First-principles data

Compound	Symmetry	System	Theory	Plasma energy of the free electrons [eV]
Ni2YKTe4	P4mm	-	r2SCAN+rVV10, from the optical spectrum	4.49
In2AuNa	Cmcm	-	r2SCAN, from the optical spectrum	4.90
InSr2	P63/mmc	-	r2SCAN, from the optical spectrum	2.14
RbSn2Sb2	R-3m	-	r2SCAN+rVV10, from the optical spectrum	2.26
GaPtGe	P4/nmm	wavelength: 1240, thickness: 10	r2SCAN, from the optical spectrum	6.42
NiMg2Y	Cmcm	-	r2SCAN, from the optical spectrum	3.50
Ti4AlN3 MAX phase	-	-	r2SCAN, from the optical spectrum	1.68
Hg2BaLi3	P6/mmm	-	r2SCAN, from the optical spectrum	4.42